{"formula": "LiF2H", "sg": "R-3m", "case": "(10-10) surface, 5.2 Å film", "xc": "GW (G0W0 from PBE)", "remark": "doubtful", "computed smallest valence-to-conduction band gap at the same k-point [eV]": 11.31}
{"formula": "hexagonal Ta2N", "sg": "P-31m, #162", "case": "phosphorus incorporated on the nitrogen sublattice (P(N)) (site 2 of 2), 1 of 9 replaced", "xc": "DFT-LDA", "average DOS within approximately ±0.4 eV of the Fermi level [states/eV per atom]": 0.408}
{"formula": "Ti3B3N", "sg": "Cmcm, #63", "xc": "PET-MAD-S 1.6 (machine-learned potential)", "mean atomic volume [Å^3/atom]": 9.4}
{"formula": "LiLa2AuO2Te2", "sg": "P-4m2, #115", "xc": "r2SCAN meta-GGA", "lattice constant a [angstrom]": 4.240, "unit cell dimension c [angstrom]": 9.691}
{"formula": "Hf5TaC2", "sg": "P3m1, #156", "case": "neutral oxygen interstitial (O(i)), 32-atom simulation cell, with respect to the elemental phases", "xc": "HSE06 hybrid DFT", "remark": "doubtful: it includes the strain energy of another functional's geometry", "defect formation energy [eV]": -6.01}
{"formula": "MnPdO4", "sg": "P21/c", "case": "neutral Pd vacancy, 36-atom cell", "xc": "PBEsol+DMFT", "largest screened d-shell local moment in the paramagnetic phase [μB]": 2.871, "max. instantaneous d moment [μB]": 3.097}
{"formula": "Pt3Ag2Cu2", "sg": "C2/m", "xc": "HISS", "computed band gap [eV]": 0.00}
{"formula": "SrPdSb", "sg": "P63/mmc, #194", "case": "bismuth incorporated on the antimony sublattice (Bi(Sb)), 1 of 8 replaced", "xc": "r2SCAN+rVV10", "average DOS within approximately ±0.4 eV of the Fermi level [states/eV per atom]": 0.687}
{"formula": "Cu7In", "sg": "Fm-3m, #225", "xc": "DFT-LDA", "average DOS within approximately ±0.4 eV of the Fermi level [states/eV per atom]": 0.266}
{"formula": "Ir5Rh4(001) slab", "sg": "Immm, #71", "case": "22.8-Å-thick slab", "xc": "rev-vdW-DF2", "E_vac − E_F [eV]": 5.75}
{"formula": "Cs2PdTeSe", "sg": "Pmc21, #26", "xc": "r2SCAN meta-GGA", "remark": "doubtful: the cell and its end members may not have kept one structure", "alloy formation enthalpy from the Pbam parent compounds Cs2PdTe2 and Cs2PdSe2 [meV atom⁻¹]": 6.033}
{"formula": "ScHfZnIn(110) slab", "sg": "P4mm, #99", "case": "6.7-Å-thick slab", "xc": "r2SCAN meta-GGA", "E_vac − E_F [eV]": 3.96}